Calculated properties

With ωB97M-V//r2SCAN+rVV10, we obtain for the reaction Sc(CH3)* + F* + CH4(g) → Sc(CH3)2* + HF(g) at a top Sc atom (originally bonded to 5 F) on ScF₃(100) at its fivefold site (surface unit cell of 1.62 nm²) (remark: not checked against measurements; a state may be metastable) a ΔE_rxn for the ligand-uptake step of 3.39 eV.

With rev-vdW-DF2//r2SCAN+rVV10, we obtain for the reaction Mg(CH3CN)* + CH3CN(g) → Mg(CH3CN)2* at a top Mg atom (originally bonded to 5 Cl) on (101̄4) surface of MgCl₂ (surface unit cell of 1.56 nm²) (remark: not checked against measurements; a state may be metastable) a ΔE_rxn for the ligand-uptake step of -0.51 eV.